[DFT-LDA] WMoO6 (space group Pm), sheet, 1 layer (remark: doubtful): ionization energy = 8.2 eV
[DFT-LDA] CuPt-ordered GaAlAs₂ (space group R3m), (112̄0) slab, thickness t = 8.0 Å: ionization energy = 5.3 eV
[revPBE] rhombohedral HgZnSeTe (space group R3m), (112̄0) slab, thickness t = 4.3 Å: ionization energy = 5.3 eV
[HSE06@PBE] InGaSe2 (space group Pm), sheet, 1 layer: ionization energy = 6.4 eV
[rSCAN] Ba2S3 (space group I41md), (110) surface, 8.3 Å film: ionization energy = 4.6 eV
[GGA-PBE] zinc-blende AlAs (space group F-43m), (110) surface, 8.0 Å film: ionization energy = 5.4 eV; vs measured: AlAs (F-43m): ionisation energy 6 eV
[AM05] Ge (space group I4/mmm), (100) surface, 10.3 Å film, hydrogen-capped: ionization energy = 4.4 eV
[r2SCAN+D3(BJ)] Sn2S3Se (space group Cm), sheet, 3 layers (remark: doubtful): ionization energy = 6.3 eV
[GGA-PBEsol] w-BN (space group P63mc), (11-20) surface, 12.8 Å film: ionization energy = 6.7 eV
[GGA-PBEsol] trigonal CdZnSe₂ (cadmium zinc selenide) (space group P3m1), (112̄0) slab, thickness t = 4.1 Å: ionization energy = 6.0 eV
[GGA-PBE] trigonal LiCuCl₂ (lithium copper chloride) (space group P3m1), (112̄0) slab, thickness t = 5.8 Å: ionization energy = 5.3 eV
[r2SCAN+D3(BJ)] α-V₂O₅ (space group Pmmn), 2D slab, 2-layer: ionization energy = 9.2 eV
[GGA-PBE] trigonal In₃PAs₂ (space group P3m1), (112̄0) slab, thickness t = 8.6 Å: ionization energy = 5.0 eV
[revTPSS] rhombohedral Li₄SSe (space group R3̄m), (112̄0) slab, thickness t = 4.2 Å: ionization energy = 5.2 eV
[r²SCAN] SnBiSbTe₄, 2D slab (remark: doubtful): ionization energy = 5.2 eV
[rev-vdW-DF2] rhombohedral GeBiSbTe₄ (space group R3m), 2D slab, 1-layer slab (remark: doubtful): ionization energy = 5.4 eV